With spin-polarized r2SCAN+rVV10 on geometries relaxed without spin, we obtain for a short-circuited TiN(111)/ZrO2(001)/TiN(111) capacitor with a polar Pca2_1 film and Ti-terminated electrodes (8 cation planes thick, rock-salt TiN strained to fit the film, abrupt single-domain model, polarization counted from cubic fluorite, with 1/2 N added for each outermost cation at its top interface) (remark: not checked against measurements) an energy of the up-polarized state relative to the down-polarized state of -0.23 J/m².
Calculations on the short-circuited Mo(110)/Pca2_1-Hf0.5Zr0.5O2(001)/Mo(110) heterostructure (thickness 8 cation planes, ordered alloy, bcc Mo electrodes strained onto the film, abrupt single-domain, P with respect to cubic fluorite, top interface with its first electrode layer replaced by Ru) with PBEsol with a finer k-mesh on r2SCAN+rVV10 geometries (remark: not checked against measurements; an electrode reconstructed) yield an energy of the up-polarized state relative to the down-polarized state of -0.73 J/m².